DFT results

| Compound | Space group | System | Method | Remark | Result | lab value |
|---|---|---|---|---|---|---|
| CoSI | C2/m | sheet, 1 layer | HSE | - | E_vac − E_CBM 4.10 eV | - |
| Pd12 V1 | Im-3 | - | PET-OMAD-S (machine-learned potential) | - | formation energy from the elements -0.05 eV/atom | - |
| Co5 Ni1 Se8 | I-4m2 | neutral antisite Ni on the Se sublattice (next to 4 Co), 28-atom cell | r²SCAN | doubtful: the cells may be in different spin or electronic states, so their differences needn't come from the stated change | total spin moment per cell 2.916 μ_B | - |
| Al12 Ga3 Zn1 | P4/mmm | neutral Ga vacancy defect (site 2 of 2), 32-atom cell | r²SCAN | - | mean outward relaxation of the nearest neighbours around the defect -0.066 angstrom; greatest distance moved by any host atom 0.121 angstrom | - |
| As1 Cr1 Mo1 P3 | Cm | - | r²SCAN | - | mean As–neighbor distance (6 nearest neighbors) 2.477 angstrom; mean P–neighbor distance (6 nearest neighbors) 2.513 angstrom | - |
| Co3 Fe1 Ni3 Pt1 | R-3m | substitutional Al on the Fe site, 1 in 4 | PBEsol+DMFT | - | highest long-lived on-site d-electron moment in the paramagnetic (PM) phase 2.624 μ_B; maximum instantaneous local moment of a d shell 2.819 μ_B | - |
| Ba5 Sr4(1 0 0) surface | I4/mmm | 7.2 Å film | PET-MAD-S 1.6 (machine-learned potential) | - | surface formation energy 0.34 J/m^2 | - |
| AuCuZn2 | Pmmn | (100) surface, 8.8 Å film | HSE | - | calculated bandgap energy 0.00 eV | - |
| Ba2 Mg1 O6 U1 | Fm-3m | substitutional Pb on the Mg site, 1 in 4 | GGA-PBEsol | - | lattice parameter along the a axis 8.481 angstrom; mean dopant-site bond length (CN = 6) 2.363 angstrom; atomic volume change ΔΩ/Ω0 5.165 % | - |
| CaMnCl4 | P2/m | - | BEEF-vdW | doubtful | hole eff. mass (directional harmonic avg.) 2.061 m_0 | - |
| modified spinel zinc orthosilicate | - | substitutional Ag on the Zn site (site 2 of 3), 1 in 8 | r²SCAN0 | - | calculated largest gap near EF 2.917 eV; calculated gap between the highest occupied and lowest unoccupied levels 2.917 eV; total spin moment per cell 1 μ_B; maximum atom-resolved spin moment 0.536 μ_B | undoped Zn2SiO4 (willemite, R-3): band gap = 5.4 eV |
| Mo3 S7 Se1 Ta1 | P3m1 | substitutional Cl on the Se site, 1 in 4 | rVV10 | - | D(E) averaged from about 0.4 eV below to about 0.4 eV above EF 0.319 states/eV per atom | - |